First-principles data

According to PBEsol on r²SCAN geometries, a Ga_{Ta} center in tantalum (space group No. 229) (remark: not checked against measurements) has a solution energy of Ga relative to bulk Ga of -0.19 eV.
According to RPBE on rescaled r²SCAN geometries, F trapped at a vacancy of Nb in niobium nitride (space group No. 187) (F coordination: 2 Nb + 4 N, incl. E_f(V_Nb) vs. elemental Nb, F source: HF, H2 released) (remark: not checked against measurements) has a solution energy without ZPE correction of 4.13 eV and an impurity solution energy after r2SCAN zero-point correction of 4.11 eV.